compound; system; functional; remark; result
interstitial H in amorphous In-Ge-O with an In/Ge atomic ratio of 5/1; Δμ = 0 relative to ½H2, E_F = CBM, sample 2 with 155 atoms; DD-PBE0; "a learned potential made the glass; not checked against measurements; includes a lasting rearrangement of the glass"; formation energy of a hydroxyl with two nearby trapped electrons at the most stable site in charge state -1 -0.29 eV
interstitial H in amorphous In-Sn-O with an In/Sn atomic ratio of 5/1; Δμ = 0 relative to ½H2, E_F = CBM, sample 4 with 155 atoms; HISS; "a learned potential made the glass; not checked against measurements"; "ΔE_f of the most stable configuration among the sites, q = +1 -1.57 eV; lowest formation energy over sites at charge -1, considering only hydride configurations at -1 0.40 eV"